Calculated properties

With r²SCAN+rVV10, for the best-conducting or the mean polarisation, we obtain for La₂H₅ (space group R3̄m) (wavelength: 633, thickness: 10) an energy ħω_pl of the lowest plasma resonance (highest-conductivity or mean polarisation) of 13.91 eV and a photon energy at which the imaginary part of the interband dielectric function reaches 1 (highest-conductivity polarization or polarization average) of 0.40 eV. Calculations on BaMg₃Al₂ (space group P6/mmm) (wavelength: 250, thickness: 10) with PBEsol, for the best-conducting or the mean polarisation yield an energy ħω_pl of the lowest plasma resonance (highest-conductivity or mean polarisation) of 10.19 eV. Calculations on ZrSBr (space group Pmmn) (wavelength: 633, thickness: 10) with PBE, for the best-conducting or the mean polarisation yield an energy ħω_pl of the lowest plasma resonance (highest-conductivity or mean polarisation) of 2.07 eV. With r²SCAN+rVV10, for the best-conducting or the mean polarisation, we obtain for Ba₂Bi₃ (space group Immm) an energy ħω_pl of the lowest plasma resonance (highest-conductivity or mean polarisation) of 9.67 eV. With PBEsol, for the best-conducting or the mean polarisation, we obtain for ScRu3C (space group Pm-3m) (wavelength: 450, thickness: 10) an energy ħω_pl of the lowest plasma resonance (highest-conductivity or mean polarisation) of 11.76 eV. Calculations on ScTiN₂ (space group Fd3̄m) with r²SCAN, for the best-conducting or the mean polarisation yield an energy ħω_pl of the lowest plasma resonance (highest-conductivity or mean polarisation) of 1.90 eV. Calculations on NaLi₄Sb₄ (space group Immm) with r²SCAN+rVV10, for the best-conducting or the mean polarisation yield an energy ħω_pl of the lowest plasma resonance (highest-conductivity or mean polarisation) of 3.47 eV.